crystal, symmetry, system, functional, result
Fe6NiRh4Ga, I-4m2, -, r2SCAN, density 9.45 g cm⁻³; ΔE vs. competing phases 26 meV/atom; cohesive energy 5.04 eV atom⁻¹; DOS at E_F 0.47 per eV per atom
Co3Ni3Cu, P4/nmm, -, r2SCAN, density 9.20 g cm⁻³; ΔE vs. competing phases 27 meV/atom; cohesive energy 4.57 eV atom⁻¹; DOS at E_F 0.73 per eV per atom
MnScZrS4, Imma, -, r2SCAN, density 3.57 g cm⁻³; ΔE vs. competing phases 32 meV/atom; cohesive energy 5.28 eV atom⁻¹; DOS at E_F 0.31 per eV per atom
Fe3Rh4In, I4/mmm, -, r2SCAN, density 10.13 g cm⁻³; ΔE vs. competing phases 25 meV/atom; cohesive energy 5.05 eV atom⁻¹; DOS at E_F 0.86 per eV per atom
CuIrO2, Cm, -, r2SCAN, density 10.89 g cm⁻³; ΔE vs. competing phases 69 meV/atom; cohesive energy 4.85 eV atom⁻¹; DOS at E_F 0.47 per eV per atom
YZr2Te3, Pmmn, -, r²SCAN+rVV10, density 6.99 g cm⁻³; ΔE vs. competing phases 186 meV/atom; cohesive energy 5.05 eV atom⁻¹; DOS at E_F 0.15 per eV per atom
K3DyF6, R3m, -, r2SCAN, density 3.11 g cm⁻³; ΔE vs. competing phases 190 meV/atom
BaMgSn2Se6, Pnma, NSP calculation, r2SCAN, density 5.26 g cm⁻³; cohesive energy 3.55 eV atom⁻¹
YReNSeF2, P-1, -, r²SCAN+rVV10, density 7.01 g cm⁻³; ΔE vs. competing phases 95 meV/atom; cohesive energy 5.92 eV atom⁻¹
TcNi2B2, Pmmm, -, r2SCAN, density 8.65 g cm⁻³; ΔE vs. competing phases 41 meV/atom; cohesive energy 5.89 eV atom⁻¹; DOS at E_F 0.44 per eV per atom
gamma′-Ni4N, -, -, r2SCAN, density 8.16 g cm⁻³; ΔE vs. competing phases 90 meV/atom; DOS at E_F 0.89 per eV per atom
Na2SnRuO6, P21/c, -, r2SCAN, density 5.33 g cm⁻³; ΔE vs. competing phases 116 meV/atom; cohesive energy 4.35 eV atom⁻¹
In8C, R-3m, -, r2SCAN, density 6.91 g cm⁻³; ΔE vs. competing phases 283 meV/atom; cohesive energy 2.70 eV atom⁻¹; DOS at E_F 0.37 per eV per atom
Sc4Ni2C, Fd-3m, -, PBEsol, density 4.68 g cm⁻³; ΔE vs. competing phases 64 meV/atom; DOS at E_F 0.90 per eV per atom
ZrTa2C2, R-3m, -, r2SCAN, density 11.73 g cm⁻³; ΔE vs. competing phases 18 meV/atom; cohesive energy 8.17 eV atom⁻¹; DOS at E_F 0.22 per eV per atom
BaNiTe3, P21/m, -, r²SCAN+rVV10, density 6.21 g cm⁻³; ΔE vs. competing phases 86 meV/atom; cohesive energy 3.84 eV atom⁻¹; DOS at E_F 0.36 per eV per atom
OsSb2O7, P-1, -, r²SCAN+rVV10, density 7.54 g cm⁻³; ΔE vs. competing phases 91 meV/atom; cohesive energy 4.71 eV atom⁻¹; DOS at E_F 0.09 per eV per atom
IrWSe5, P-3m1, -, r²SCAN+rVV10, density 8.81 g cm⁻³; ΔE vs. competing phases 321 meV/atom; cohesive energy 4.35 eV atom⁻¹; DOS at E_F 0.49 per eV per atom
MgHfMn2, Pmc21, -, r2SCAN, density 7.38 g cm⁻³; ΔE vs. competing phases 70 meV/atom; cohesive energy 3.71 eV atom⁻¹; DOS at E_F 0.69 per eV per atom
VWSi2, Pm, -, r2SCAN, density 8.98 g cm⁻³; ΔE vs. competing phases 56 meV/atom; cohesive energy 5.87 eV atom⁻¹; DOS at E_F 0.52 per eV per atom
SnNbF6, R-3, -, r²SCAN+rVV10, density 4.63 g cm⁻³; ΔE vs. competing phases 60 meV/atom; cohesive energy 4.88 eV atom⁻¹; DOS at E_F 0.01 per eV per atom
Y3B4, Immm, NSP calculation, r2SCAN, density 4.56 g cm⁻³; cohesive energy 5.79 eV atom⁻¹; DOS at E_F 0.527 per eV per atom
Sm2CuO4, Cmce, -, r²SCAN+U, density 7.70 g cm⁻³
ScTa3, Fm-3m, -, r2SCAN, density 12.91 g cm⁻³; ΔE vs. competing phases 236 meV/atom; cohesive energy 6.75 eV atom⁻¹; DOS at E_F 1.38 per eV per atom
SrCaSc2O5, P21/m, -, r2SCAN, density 4.21 g cm⁻³; ΔE vs. competing phases 40 meV/atom; cohesive energy 6.42 eV atom⁻¹
TeI2, P42/mnm, -, r²SCAN+rVV10, density 4.36 g cm⁻³; ΔE vs. competing phases 143 meV/atom; cohesive energy 1.77 eV atom⁻¹
Al2IrO6, P42/mnm, -, r2SCAN, density 6.67 g cm⁻³; ΔE vs. competing phases 42 meV/atom; cohesive energy 5.62 eV atom⁻¹
Ti9N, R-3m, -, r2SCAN, density 4.60 g cm⁻³; ΔE vs. competing phases 81 meV/atom; cohesive energy 5.05 eV atom⁻¹; DOS at E_F 1.12 per eV per atom
MgAuScSiS4, P1, -, r²SCAN+rVV10, density 4.34 g cm⁻³; ΔE vs. competing phases 82 meV/atom; DOS at E_F 0.01 per eV per atom
Cs8CrO5(N3)3F, P1, -, r²SCAN+rVV10, density 4.06 g cm⁻³; ΔE vs. competing phases 34 meV/atom; cohesive energy 3.99 eV atom⁻¹
Ba2CaMnSe4, P21/m, -, r2SCAN, density 4.75 g cm⁻³; ΔE vs. competing phases 97 meV/atom; cohesive energy 4.37 eV atom⁻¹
Hf2CuSi3, Cmcm, -, r2SCAN, density 8.98 g cm⁻³; ΔE vs. competing phases 7 meV/atom; cohesive energy 5.71 eV atom⁻¹; DOS at E_F 0.22 per eV per atom